DFT results

bare Mo(110) versus amorphous Si3N4 with 4.3 NH2 and 4.3 NH per nm², initial uptake of Mo(CO)6 after the inhibitor pyridine (100 Pa; a full layer wherever it stays), precursor at 10 Pa by transition-state theory on r2SCAN+rVV10 (no better than guessing on published processes) (remark: this method missed its lab check on sticking probabilities; first steps on ideal surfaces, not a film's selectivity; one patch of a glass that a learned potential made; the slab has a lower form; this approach missed its lab check on selectivity; uptake on Mo(110) is rough) => lg of the substrate-to-substrate uptake rate ratio, Mo(110) divided by Si3N4, T = 150 °C -28.8, lg of the substrate-to-substrate uptake rate ratio, Mo(110) divided by Si3N4, T = 250 °C -24.0, lg of the substrate-to-substrate uptake rate ratio, Mo(110) divided by Si3N4, T = 350 °C -20.6